Crystal; System; Functional; Remark; Energy of reaction for passivation, with the atomic chemical potential fixed by N2 molecules and E_F at the centre of the SnO band gap (negative if energy is released) [eV]; ΔE_r of passivation by NH3 releasing 3/2 H2 (ΔE_r < 0 exothermic), E_F = midgap of SnO [eV]
O vacancy with added N near the interface of amorphous Al2O3 on SnO(001); 2.7 Å from interface 1 on the SnO side; HSE06+D3(BJ); "one site in one model; includes a wider rearrangement of the stack; a lower state of another sort isn't counted; not checked against measurements"; 0.99; 2.11